Simulation summary

With r²SCAN, we obtain for MoSi14PN32 in P1 a largest atomic moment of 1.55 μB, a magnetisation of 0.00 T and a lead of parallel spins over the best other order of -2 meV per magnetic atom.
With r²SCAN, we obtain for the rubidium thallium tin oxide RbTlSn2O3 in P2_13 a calculated least direct gap of 1.77 eV.